Simulation summary

According to r²SCAN, Zn6Se2Te3S in C2 has a ΔHf of -0.38 eV/atom.
According to LDA, Cd2HgS2Te in P3m1 has a ΔHf of -0.43 eV/atom.
According to PBEsol, K2NaAs in F-43m has a ΔHf of -0.31 eV/atom.
According to LDA, Ti2CO in R3m has a ΔHf of -2.01 eV/atom.